DFT results

r2SCAN+rVV10 predicts that a (112)-oriented surface of tetragonal BaLa24As23 in I4/mmm, no. 139 has a surface energy of 0.9 J/m².
DFT-HSE06 predicts that tetragonal ordered ZnSn0.5Ge0.5P2 in I-4, no. 82 has a computed least direct gap of 2.01 eV.
DFT-r2SCAN predicts that the (112) surface of Ta2Ir5Pd in P4/mmm has a work function of 5.3 eV.
r2SCAN+U gives triclinic Y23Fe8SbO48 in P1, no. 1 a bulk modulus of 143 GPa.